compound, space group, functional, result
TiZr₂C₂, #12, r²SCAN, average QTAIM charge of Zr 1.60 e; average QTAIM charge of Ti 1.15 e; average QTAIM charge of C -2.17 e
elpasolite LaNaCs₂F₆, -, r²SCAN, average QTAIM charge of Cs 0.91 e; average QTAIM charge of Na 0.91 e; average QTAIM charge of La 2.28 e; average QTAIM charge of F -0.84 e
In₃AuCa₃Si₂, #189, r²SCAN, average QTAIM charge of Ca 1.37 e; average QTAIM charge of Au -1.44 e; average QTAIM charge of In 0.05 e; average QTAIM charge of Si -1.41 e
Na2GaAs2, C2/m, r²SCAN, average QTAIM charge of Na 0.83 e; average QTAIM charge of Ga 0.54 e; average QTAIM charge of As -1.10 e